Q: What does DFT (r2SCAN) give for Y3CuSn2 (Pnma)?
A: The electric field gradient Vzz at Cu is 1.79 ×10²¹ V/m², the asymmetry parameter of the electric field gradient at Cu is 0.04, the absolute value of the nuclear quadrupole coupling constant of copper is 9.51 MHz and the highest zero-field quadrupole resonance frequency of the Cu nuclei is 4.75 MHz.

Task: estimate the r2SCAN+U result for K4CuZn3F12 (I4/mmm).
Answer: absolute difference between majority- and minority-spin VBM energies 0.29 eV and fully spin-polarised energy range at the bottom of the conduction band 2.01 eV